r²SCAN+rVV10 gives Ce-doped polar orthorhombic Hf0.5Zr0.5O2 (Pca2₁) with Ce on 6.25% of cation sites (clamped to the polar phase's (111) plane at +1% biaxial strain, in its own lowest orientation, one quasi-random Hf15Zr15Ce2O64 cell) (remark: not checked against measurements) a shortest axis of the pseudocubic unit cell of 5.092 Å, a length of the middle pseudocubic axis of 5.110 Å and a longest pseudocubic lattice parameter of 5.290 Å. r²SCAN+rVV10 predicts that tetragonal (P42/nmc) ZrO2 with S on 3.12% of the anion sites (stress-free, Zr32O62S2 cell) (remark: not checked against measurements; the tetragonal cell is distorted, and is tetragonal only on average) has a shortest axis of the pseudocubic unit cell of 5.126 Å, a length of the middle pseudocubic axis of 5.140 Å and a longest pseudocubic lattice parameter of 5.269 Å. r2SCAN meta-GGA predicts that Ge:ZrO2, tetragonal P42/nmc, 6.25% cation-site substitution with 3.12% O-site vacancies that are not charge-compensated (stress-free, one quasi-random Zr30Ge2O62 cell) (remark: not checked against measurements) has a shortest axis of the pseudocubic unit cell of 5.094 Å, a length of the middle pseudocubic axis of 5.095 Å and a longest pseudocubic lattice parameter of 5.215 Å. DFT (PBEsol) gives monoclinic P21/c ZrO2 with 6.25% of the cation sites substituted by Mo and 3.12% left vacant for charge compensation (stress-free, one quasi-random Zr29Mo2O64 cell) (remark: not checked against measurements) a shortest axis of the pseudocubic unit cell of 5.118 Å, a length of the middle pseudocubic axis of 5.204 Å and a longest pseudocubic lattice parameter of 5.264 Å. DFT-LDA gives P42/nmc-phase HfO2 whose cation sites are 6.25% Y and whose anion sites are 3.12% F (stress-free, one quasi-random Hf30Y2O62F2 cell) (remark: not checked against measurements; the tetragonal cell is distorted, and is tetragonal only on average) a shortest axis of the pseudocubic unit cell of 5.026 Å, a length of the middle pseudocubic axis of 5.035 Å and a longest pseudocubic lattice parameter of 5.113 Å. r2SCAN meta-GGA gives tetragonal ZrO2 (P42/nmc) whose cation sites are 12.5% Y and 6.25% Ce and whose O sites are 3.12% vacant for charge compensation (stress-free, one quasi-random Zr26Y4Ce2O62 cell) (remark: the tetragonal cell has distorted in this method) a shortest axis of the pseudocubic unit cell of 5.164 Å, a length of the middle pseudocubic axis of 5.171 Å and a longest pseudocubic lattice parameter of 5.219 Å. HSE06 hybrid DFT predicts that monoclinic HfO2 of space group P21/c doped with Gd (6.25% of cation sites) and Ti (3.12% of cation sites), compensated by vacancies on 1.56% of O sites (stress-free, one quasi-random Hf29Gd2TiO63 cell) (remark: not checked against measurements) has a shortest axis of the pseudocubic unit cell of 5.157 Å, a length of the middle pseudocubic axis of 5.189 Å and a longest pseudocubic lattice parameter of 5.311 Å. r²SCAN+rVV10 gives tetragonal (P42/nmc) ZrO2 with Gd on 6.25% of the cation sites and compensating vacancies on 1.56% of the O sites (clamped to the polar phase's (001) plane at +2% biaxial strain, in its own lowest orientation, one quasi-random Zr30Gd2O63 cell) (remark: not checked against measurements; the tetragonal cell is distorted, and is tetragonal only on average) a shortest axis of the pseudocubic unit cell of 5.102 Å, a length of the middle pseudocubic axis of 5.190 Å and a longest pseudocubic lattice parameter of 5.382 Å. r²SCAN+rVV10 predicts that P21/c-Hf0.5Zr0.5O2 (clamped to the polar phase's (111) plane at +3% biaxial strain, in its own lowest orientation, one quasi-random Hf16Zr16O64 cell) (remark: not checked against measurements) has a shortest axis of the pseudocubic unit cell of 4.977 Å, a length of the middle pseudocubic axis of 5.141 Å and a longest pseudocubic lattice parameter of 5.342 Å. HSE06 hybrid DFT predicts that Yb-doped tetragonal (P42/nmc) HfO2 with Yb on 18.8% of cation sites and compensating vacancies on 4.69% of O sites (stress-free, one quasi-random Hf26Yb6O61 cell) (remark: not checked against measurements; the tetragonal cell is distorted, and is tetragonal only on average; nearer to cubic than to tetragonal) has a shortest axis of the pseudocubic unit cell of 5.117 Å, a length of the middle pseudocubic axis of 5.117 Å and a longest pseudocubic lattice parameter of 5.121 Å. r²SCAN+rVV10 gives antipolar orthorhombic HfO2 (space group Pbca) in which tantalum substitutes for 6.25% of the cations and nitrogen for 3.12% of the anions (stress-free, one quasi-random Hf30Ta2O62N2 cell) (remark: not checked against measurements) a shortest axis of the pseudocubic unit cell of 4.985 Å, a length of the middle pseudocubic axis of 5.046 Å and a longest pseudocubic lattice parameter of 5.212 Å. r²SCAN+rVV10 gives polar orthorhombic (Pca21) ZrO2 with Si on 6.25% of the cation sites (clamped to the polar phase's (111) plane at 0% biaxial strain, in its own lowest orientation, one quasi-random Zr30Si2O64 cell) (remark: not checked against measurements) a shortest axis of the pseudocubic unit cell of 5.052 Å, a length of the middle pseudocubic axis of 5.056 Å and a longest pseudocubic lattice parameter of 5.290 Å. DFT (PBEsol) predicts that K-substituted m-phase ZrO2 (P21/c) with a K cation fraction of 6.25% and a compensating O-vacancy fraction of 4.69% (stress-free, one quasi-random Zr30K2O61 cell) (remark: not checked against measurements) has a shortest axis of the pseudocubic unit cell of 5.117 Å, a length of the middle pseudocubic axis of 5.234 Å and a longest pseudocubic lattice parameter of 5.325 Å. r2SCAN meta-GGA predicts that tetragonal (P42/nmc) HfO2 with Ce on 9.38% of the cation sites (stress-free, one quasi-random Hf29Ce3O64 cell) has a shortest axis of the pseudocubic unit cell of 5.095 Å, a length of the middle pseudocubic axis of 5.099 Å and a longest pseudocubic lattice parameter of 5.225 Å. r²SCAN+rVV10 gives non-polar orthorhombic (Pbcn) HfO2 with Lu on 3.12% of the cation sites and Ta on 3.12% of the cation sites (stress-free, one quasi-random Hf30LuTaO64 cell) (remark: not checked against measurements) a shortest axis of the pseudocubic unit cell of 4.902 Å, a length of the middle pseudocubic axis of 5.206 Å and a longest pseudocubic lattice parameter of 5.717 Å. DFT (PBEsol) gives monoclinic (P21/c) ZrO2 with Al on 6.25% of the cation sites and Ta on 6.25% of the cation sites (clamped to the polar phase's (001) plane at +2% biaxial strain, in its own lowest orientation, one quasi-random Zr28Al2Ta2O64 cell) (remark: not checked against measurements) a shortest axis of the pseudocubic unit cell of 5.102 Å, a length of the middle pseudocubic axis of 5.112 Å and a longest pseudocubic lattice parameter of 5.362 Å. r²SCAN+rVV10 predicts that Si-doped polar orthorhombic HfO2 (Pca2₁) with Si on 6.25% of cation sites (clamped to the polar phase's (111) plane at -2% biaxial strain, in its own lowest orientation, one quasi-random Hf30Si2O64 cell) (remark: not checked against measurements) has a shortest axis of the pseudocubic unit cell of 4.954 Å, a length of the middle pseudocubic axis of 4.981 Å and a longest pseudocubic lattice parameter of 5.245 Å. r²SCAN+rVV10 gives antipolar orthorhombic HfO2 (space group Pbca) in which yttrium substitutes for 3.12% of the cations and fluorine for 1.56% of the anions (stress-free, one quasi-random Hf31YO63F cell) (remark: not checked against measurements) a shortest axis of the pseudocubic unit cell of 5.002 Å, a length of the middle pseudocubic axis of 5.061 Å and a longest pseudocubic lattice parameter of 5.227 Å. r2SCAN meta-GGA predicts that antipolar orthorhombic (Pbca) HfO2 with Al on 6.25% of cation sites, compensating vacancies on 1.56% and uncompensated vacancies on 1.56% of O sites (stress-free, one quasi-random Hf30Al2O62 cell) (remark: not checked against measurements) has a shortest axis of the pseudocubic unit cell of 4.994 Å, a length of the middle pseudocubic axis of 5.029 Å and a longest pseudocubic lattice parameter of 5.196 Å. HSE06 hybrid DFT gives tetragonal (P42/nmc) ZrO2 with uncompensated vacancies on 3.12% of the O sites (stress-free, Zr32O62 cell) (remark: not checked against measurements) a shortest axis of the pseudocubic unit cell of 5.069 Å, a length of the middle pseudocubic axis of 5.069 Å and a longest pseudocubic lattice parameter of 5.189 Å. DFT-LDA gives the polar Pca2₁ phase of HfO2 with 3.12 cat.% Sr and compensating vacancies on 1.56% of O sites (clamped to the polar phase's (001) plane at -1% biaxial strain, in its own lowest orientation, one quasi-random Hf31SrO63 cell) (remark: not checked against measurements) a shortest axis of the pseudocubic unit cell of 4.932 Å, a length of the middle pseudocubic axis of 5.055 Å and a longest pseudocubic lattice parameter of 5.141 Å. DFT-LDA gives HfO2 + 6.25 at.% Yb (cation basis), orthorhombic Pbca, antipolar, with 1.56% of O sites empty to balance the dopant charge (stress-free, one quasi-random Hf30Yb2O63 cell) (remark: not checked against measurements) a shortest axis of the pseudocubic unit cell of 4.961 Å, a length of the middle pseudocubic axis of 5.026 Å and a longest pseudocubic lattice parameter of 5.185 Å. DFT (PBEsol) predicts that (Lu, Nb) co-doped monoclinic Hf0.5Zr0.5O2 (P21/c) with 12.5% Lu and 12.5% Nb on the cation sites (stress-free, one quasi-random Hf12Zr12Lu4Nb4O64 cell) (remark: not checked against measurements) has a shortest axis of the pseudocubic unit cell of 5.112 Å, a length of the middle pseudocubic axis of 5.198 Å and a longest pseudocubic lattice parameter of 5.283 Å. DFT (PBEsol) predicts that antipolar orthorhombic Pbca HfO2 (clamped to the polar phase's (101) plane at -2% biaxial strain, in its own lowest orientation) (remark: not checked against measurements) has a shortest axis of the pseudocubic unit cell of 4.917 Å, a length of the middle pseudocubic axis of 5.032 Å and a longest pseudocubic lattice parameter of 5.211 Å.